Zr₂Ti₂Si₃GeTe₄ in Fmm2; GGA-PBEsol; mean distance from Si to its 8 nearest neighbours: 2.665 Å